DFT results

Calculations on Cs2RuF2I2Br2 [Fmmm] with SevenNet-0 (machine-learned potential) (remark: doubtful: it relaxed to a cell whose proportions differ from the given one's by over 8%) yield a V/N of 35.7 Å³ per atom.

With PBEsol, we obtain for NpCu2Ge2 [I4/mmm] a V/N of 16.3 Å³ per atom.

With SevenNet-0 (machine-learned potential), we obtain for MgGaAlO4 [Imma] a V/N of 10.2 Å³ per atom.

Calculations on Au4Cu [I4/mmm] with PET-MAD-S 1.6 (machine-learned potential) yield a V/N of 16.5 Å³ per atom.

With HSE06, we obtain for BeCN2 [I-4m2] a V/N of 9.5 Å³ per atom.

Calculations on WAu5Zn2 [Fmmm] with MACE-MPA-0 (machine-learned potential) yield a V/N of 16.9 Å³ per atom.

With PBEsol, we obtain for BAl4PSb2As2 [Pm] a V/N of 22.8 Å³ per atom.

Calculations on Nb4V2Mo3 [P-3m1] with SevenNet-0 (machine-learned potential) yield a V/N of 16.5 Å³ per atom.

Calculations on L12 Ni3Ge with LDA yield a V/N of 10.6 Å³ per atom.

Calculations on LaCuAl3 [Fmm2] with r²SCAN+D3(BJ)-ATM+SOC yield a V/N of 19.3 Å³ per atom.

With PET-MAD-S 1.6 (machine-learned potential), we obtain for Ta12Sn3Au [Fm-3] a V/N of 18.2 Å³ per atom.

With PET-OMAD-S (machine-learned potential), we obtain for Rh2As2TeSe [P2_1] a V/N of 18.5 Å³ per atom.